Simulation summary

crystal, case, method, remark, ¹⁷O quadrupole coupling constant (C_Q) [MHz], quadrupolar asymmetry parameter η_Q
amorphous In-Zn oxide (In:Zn = 1:2), "O atom (bonded to 2 In and 2 Zn at 1.99 to 2.22 Å), defect-free, quenched sample 5", r²SCAN, such values missed their lab check; a learned potential made the glass, 2.62, 0.22
amorphous InZnO_x (In/Zn = 5/1), "O atom (bonded to 4 In; 3.97 Å from the defect) at interstitial H (charge -1; as a hydroxyl; nearest metals Zn at 2.5 Å, In at 2.7 Å, In at 2.9 Å, In at 2.9 Å and In at 3.1 Å)", r²SCAN, "such values missed their lab check; a learned potential made the glass; it may ionize in a larger cell; metals trap two of the electrons, and in HSE06 such forms are almost never as stable as charge +1; includes a lasting rearrangement of the glass", 2.96, 0.50